Simulation summary

r2SCAN+rVV10 predicts that Br5KRu (P-1, no. 2) has a m* of holes at 8° from the normal to (100) of 12 mₑ, a hole effective mass mh* at 14° to the [01−1] axis of 17 mₑ and a hole effective mass mh* at 26° to the [011] axis of 26 mₑ.